First-principles data

crystal  symmetry  method  heat of formation [eV/atom]
F8LuNaPd2  I422, #97  r2SCAN+rVV10  -2.68